Calculated properties

Q: What does rev-vdW-DF2//r²SCAN+rVV10 give for the etch step (*N)2Si(OH)2 + HCOOH(g) → (*N)Si(OCHO)(OH)2 + *NH (HCOOH breaking the Si-N back bond; once the site has reacted with 1 H2O; the site also has a dative bond to *NH2) on β-Si3N4(0001) terminated with 6.0 NH2/nm² and 6.0 NH/nm² (1.50 nm² cell) (remark: not checked against measurements)?
A: The ΔE_ads before reaction (negative if bound) is -0.69 eV and the reaction energy from the separated reactants to the product is -0.88 eV.

Q: What does RPBE//r²SCAN+rVV10 give for the ligand transfer F* + AlCl(CH3)2 → CH3* + AlFCl(CH3), which hands CH3 to a top Sc atom (originally bonded to 5 F) on ScF3(100) (5-fold-coordinated site) (1.62 nm² cell) (remark: not checked against measurements)?
A: The ΔE_ads before reaction (negative if bound) is -0.89 eV, the E(adsorbed products) − E(separated reactants) is -0.16 eV and the ΔE_r between separated reactants and separated products, surface in its lowest-lying structure found is 1.51 eV.

Task: estimate the RPBE//r²SCAN+rVV10 result for the reaction SiH4(g) → SiH3* + H* (dissociative adsorption; SiH3 goes to the Si atom and H to the C atom) at an atom of a step's edge and the lower terrace's nearest (bare Si and bare C) on H-precovered 4H-SiC(000-1) surface with bilayer steps, bare only where the reaction needs open sites (2.62 nm² cell) (remark: not checked against measurements).
Answer: adsorption energy of the reactant before it reacts (negative values mean binding) 0.11 eV and reaction energy relative to the separated reactants -2.75 eV

Task: estimate the r²SCAN+rVV10 result for the reaction Ru(dmbd)(CO)3 → Ru(dmbd)(CO)2* + CO* (dissociative adsorption; dmbd = 2,3-dimethylbutadiene) on bare Co(0001) (0.84 nm² cell) (remark: not checked against measurements).
Answer: adsorption energy of the reactant before it reacts (negative values mean binding) -2.81 eV, reaction energy relative to the separated reactants -3.11 eV and E(product, best site found) − E(separated reactants) -3.28 eV

Task: estimate the r²SCAN+rVV10 result for the reaction NH3 → NH2* + H* (dissociative adsorption) on non-crystalline InGaZnO4 with an adsorbate-free surface (1.16 nm² cell) (remark: not checked against measurements; one patch of a glass that a learned potential made).
Answer: ΔE_ads of the pre-reaction complex (negative when bound) -1.66 eV, reaction energy relative to the separated reactants -1.41 eV and reaction energy (from the separated reactants to the product, at the best site found) -1.63 eV

Q: What does rev-vdW-DF2//r²SCAN+rVV10 give for the reaction Ge2H6(g) → GeH3* + GeH3* (dissociative adsorption) at the two atoms of one dimer (bare Si and bare Si) on (001)-(2×1) surface of Si0.75Ge0.25 strained to silicon (−1.0%), hydrogen-terminated away from the reaction site (2.36 nm² cell) (remark: not checked against measurements; one random arrangement of the alloy)?
A: The adsorption energy of the reactant before it reacts (negative values mean binding) is -0.51 eV and the reaction energy relative to the separated reactants is -2.43 eV.

Q: What does HSE06-D3(BJ)//r²SCAN+rVV10 give for the etch step (*NH)2(*O)Si(OH) + HCl(g) → (*NH)(*O)SiCl(OH) + *NH2 (HCl breaking the Si-N back bond) on a-Si2N2O (1.7 NH2 nm⁻², 3.4 OH nm⁻², 3.4 NH nm⁻²) (at the Si that starts bonded to O at 1.62, O at 1.66, N at 1.70 and N at 1.73 Å, whose 1.73 Å bond breaks, 1.18 nm² cell) (remark: not checked against measurements; a proton is already shared or passed in the adsorbed state; one patch of a glass that a learned potential made; one site of one small amorphous model; the surface is metastable, as it has a lower form)?
A: The ΔE_ads prior to reaction (< 0 when bound) is -0.84 eV.

Q: What does r²SCAN+rVV10 give for the reaction SiH2Cl2(g) → SiHCl2* + H* (dissociative adsorption; SiHCl2 goes to the Ge atom and H to the Si atom) at the two atoms of one dimer (bare Si and bare Ge) on H/Si(001)-(2×1), H-covered everywhere but the reaction site (2.36 nm² cell) (remark: not checked against measurements)?
A: The adsorption energy of the reactant before it reacts (negative values mean binding) is -0.39 eV and the reaction energy relative to the separated reactants is -2.23 eV.

Q: What does rev-vdW-DF2//r²SCAN+rVV10 give for the reaction Si3H8(g) + H* → SiH3* + Si2H6(g) (exchange with a surface group; the molecule's Si atom gives one of its own H atoms to the leaving group, and takes the surface's) at a surface Ge atom on hydrogen-passivated germanium (001) surface with 2×1 periodicity (2.56 nm² cell) (remark: not checked against measurements)?
A: The adsorption energy of the reactant before it reacts (negative values mean binding) is -0.43 eV, the ΔE_rxn from the separated reactants to the separated products is -0.38 eV, the reaction energy excluding product desorption (separated reactants to adsorbed products) is -0.64 eV and the E_des of the gaseous product is 0.27 eV.

Task: estimate the HSE06-D3(BJ)//r²SCAN+rVV10 result for the reaction OH* + aniline → NHPh* + H2O (surface group's replacement) on α-cristobalite SiO2(101) surface with a single-silanol density of 4.9 nm⁻² (1.63 nm² cell) (remark: not checked against measurements).
Answer: adsorption energy of the reactant before it reacts (negative values mean binding) -0.88 eV, ΔE_rxn from the separated reactants to the separated products 0.12 eV, best-site reaction energy including product desorption, from separated reactants to separated products (best of the sites found) 0.05 eV, reaction energy excluding product desorption (separated reactants to adsorbed products) -0.19 eV and E_des of the gaseous product 0.31 eV

Task: estimate the r²SCAN+rVV10 result for the etch step (*Si)GeHCl2 + H2O(g) → *SiH + GeHCl2(OH)(g) (H2O breaking the last Ge-Si back bond) on H-Si(111) surface with each top Si atom singly terminated (1.15 nm² cell) (remark: not checked against measurements).
Answer: ΔE_ads prior to reaction (< 0 when bound) -0.27 eV, ΔE (separated reactants → separated products) 0.27 eV, final-state energy relative to the separated reactants (products still adsorbed) 0.03 eV and desorption energy of the gas-phase product 0.24 eV

Q: What does RPBE//r²SCAN+rVV10 give for the reaction SiH4(g) → SiH3* + H* (dissociative adsorption) at the two atoms of one dimer (bare Ge and bare Ge) on clean Ge0.875Sn0.125(001)-(2×1) strained to Ge (−1.9%) (2.56 nm² cell) (remark: not checked against measurements; one random arrangement of the alloy)?
A: The adsorption energy of the reactant before it reacts (negative values mean binding) is 0.18 eV and the reaction energy relative to the separated reactants is -0.80 eV.

Q: What does r²SCAN+rVV10 give for the ligand transfer F* + Si(CH3)4 → CH3* + SiF(CH3)3, which hands CH3 to a top Ca atom (originally bonded to 7 F) on (111) CaF2 (1.52 nm² cell) (remark: not checked against measurements)?
A: The ΔE_ads before reaction (negative if bound) is -0.35 eV, the ΔE_rxn (separated reactants → separated products) is 1.51 eV, the E(adsorbed products) − E(separated reactants) is 0.99 eV and the desorption energy (E_des) of the gas-phase product is 0.52 eV.

Q: What does RPBE//r²SCAN+rVV10 give for the etch step ClF3(g) → ClF2 (near the surface, with no covalent bond to it) + F (on 1 B), where the ClF2 is held as an anion (ClF3 breaking its Cl-F bond) on monolayer h-BN (1.35 nm² cell) (remark: not checked against measurements)?
A: The ΔE_ads prior to reaction (< 0 when bound) is 0.08 eV and the reaction energy from separated reactants to product is 0.37 eV.

Task: estimate the rev-vdW-DF2//r²SCAN+rVV10 result for the reaction O-GaMe2* + H2O → O-GaMe(OH)* + CH4 (co-reactant's ligand exchange; following O-H* + GaMe3 → O-GaMe2* + CH4; the grafted Ga is bonded to one O and one OH of the surface) on hydroxylated bixbyite In2O3(111) surface with a bridging OH density of 3.4 nm⁻² (1.78 nm² cell) (remark: not checked against measurements).
Answer: adsorption energy of the reactant before it reacts (negative values mean binding) -0.95 eV, ΔE_rxn from the separated reactants to the separated products -0.19 eV, best-site reaction energy including product desorption, from separated reactants to separated products (best of the sites found) -1.08 eV, reaction energy excluding product desorption (separated reactants to adsorbed products) -0.33 eV and E_des of the gaseous product 0.14 eV

Task: estimate the r²SCAN+rVV10 result for the reaction Ga(CH3)3(g) → Ga(CH3)2* + CH3* (dissociative adsorption; Ga(CH3)2 goes to the N atom and CH3 to the Al atom) at two bonded surface atoms (bare Al and bare N) on clean (11-20)-oriented AlN surface (1.07 nm² cell) (remark: not checked against measurements).
Answer: adsorption energy of the reactant before it reacts (negative values mean binding) -2.36 eV and E(product, best site found) − E(separated reactants) -1.95 eV